First-principles data

r²SCAN gives potassium gold gallium telluride (KAuGa2Te4) in I-4 (remark: doubtful: the cell and its end members may not have kept one structure) an excess enthalpy over a mechanical mixture of I-42d AuGaTe2 and I-42d KGaTe2 of 111.9 meV per atom.